With DFT-LDA, we obtain for rutile TiO2 with 2 Al for Ti and 1 O vacancy in 8 formula units (lowest arrangement found, (100) film at 0% biaxial strain, space group Cm, the ideal rutile cell's axes, single domain at 0 K and fixed strain) (remark: the same calculation in r2SCAN+rVV10 missed its lab check; undoped rutile TiO2 comes out much too soft) a lowest principal static permittivity of 27.8, a middle principal static permittivity of 34.4 and a highest principal static permittivity of 67.4.
Calculations on rutile-phase TiO2 (coherent (111) film at -1% biaxial strain, one C2/m domain, ideal rutile axes chosen so that a ≤ b, 0 K, strain held constant) with DFT (PBEsol) (remark: the same calculation in r2SCAN+rVV10 missed its lab check; functionals disagree over twofold along one direction; its symmetry isn't settled; undoped rutile TiO2 comes out much too soft) yield a lowest principal static permittivity of 188, a middle principal static permittivity of 272 and a highest principal static permittivity of 710.
Calculations on a rutile TiO2/ZrO2 (001) superlattice (5 and 1 cation planes in turn, stress-free, space group Cmcm, the ideal rutile cell's axes a ≤ b, single domain at 0 K and fixed strain) with r2SCAN+rVV10 with PBEsol's Born charges and ε∞ (remark: this method missed its lab check; the rutile cell can't hold a distortion that may lower it; a very soft mode makes the permittivity uncertain normal to the layers; functionals disagree over twofold along one direction; undoped rutile TiO2 comes out much too soft) yield a lowest principal static permittivity of 65.9, a middle principal static permittivity of 144 and a highest principal static permittivity of 590.
Calculations on (Al, Mo) co-doped rutile TiO2 with 2 Al and 1 Mo on Ti sites in 8 formula units (stress-free orthorhombic cell (Imm2), most stable ordering examined, axes of the rutile prototype with a ≤ b, constant-strain values for one domain at 0 K) with r2SCAN+rVV10 with PBEsol's Born charges and ε∞ (remark: this method missed its lab check; the cell is polar, so this may be a frozen ferroelectric's response; undoped rutile TiO2 comes out much too soft) yield a lowest principal static permittivity of 25.1, a middle principal static permittivity of 40.2 and a highest principal static permittivity of 45.0.
Calculations on Y-substituted rutile TiO2 (8-f.u. supercell, 2 Y_Ti, 1 oxygen vacancy) (most stable structure found, P1 symmetry, monodomain (101) film epitaxially constrained to MoO2, axes referred to ideal rutile, evaluated at fixed strain and 0 K) with DFT-LDA (remark: the same calculation in r2SCAN+rVV10 missed its lab check; undoped rutile TiO2 comes out much too soft) yield a lowest principal static permittivity of 13.9, a middle principal static permittivity of 38.6 and a highest principal static permittivity of 42.8.